| crystal | symmetry | system | functional | remark | result |
|---|---|---|---|---|---|
| Mo2S3Te | Pmm2 | Fe substituting for Mo (site 4 of 4), 1 in 8 | vdW-DF-C09 | doubtful: it includes the strain energy of another functional's geometry | substitution energy 2.8 eV |
| MnAuAg intermetallic | I4mm, No. 107 | (110) facet, 9.4 Å slab | r2SCAN | - | surface energy 1.1 J/m² |
| hafnium silicide Hf$_{2}$Si | I4/mcm, No. 140 | sodium substituting for silicon, 1 in every 8 substituted | r²SCAN+SOC | - | density of states within about 0.4 eV of the Fermi level 0.495 states/eV per atom |
| LiZnPO4 | I-4 | (100) surface, 7.1 Å film | r2SCAN | doubtful: the cell isn't fully relaxed | surface energy 0.8 J/m² |
| CMo$_{6}$N$_{3}$Ti$_{2}$ | C2, No. 5 | neutral oxygen interstitial, 36-atom simulation cell, with respect to the elemental phases | PBEsol | - | defect formation energy -2.2 eV |
| Ca$_{2}$N$_{3}$P | Cmce, No. 64 | (001) facet, 5.6 Å slab | r²SCAN+D3(BJ) | - | ionization potential 4.2 eV |
| barium copper indium sulfide BaCu$_{3}$InS$_{4}$ | Ama2, No. 40 | cadmium substituting for indium, 1 in every 4 substituted | AM05 | doubtful: it includes the strain energy of another functional's geometry | substitution energy 0.4 eV |
| ZrTi2V2N5 | R-3m | F substituting for N (next to 6 V), 1 in 20 | PBEsol | - | density of states within about 0.4 eV of the Fermi level 0.488 states/eV per atom; spin polarisation near the Fermi level 0.45 %; net spin moment of the cell 0.648 μB; largest spin moment on one atom 0.489 μB |
| Y$_{4}$PdAg$_{2}$Ga intermetallic | R$\bar{3}$m, No. 166 | - | PET-OMAD-S (machine-learned potential) | - | elastic constant C44 28.08 GPa; Poisson's ratio (Hill average) 0.331; longitudinal speed of sound in a polycrystal 4.064 km/s; transverse speed of sound in a polycrystal 2.041 km/s; elastic Debye temperature 242.7 K |
| In3GaP3As | Amm2 | neutral Ga-on-As antisite, 32-atom cell | HSE12s | doubtful: the moment doesn't fit the electron count, so bands are partly filled on this k-mesh | calculated widest gap near the Fermi level 0.452 eV; calculated gap between filled and empty levels 0.000 eV; net spin moment of the cell 1 μB; largest spin moment on one atom 0.145 μB |
| Cu2TlInS4 | I-4 | Si substituting for Tl, 1 in 4 | r2SCAN | - | substitution energy 0.0 eV |
| TiWMo2Si8 | P4/mmm | - | optB88-vdW | - | density of states within about 0.4 eV of the Fermi level 0.232 states/eV per atom |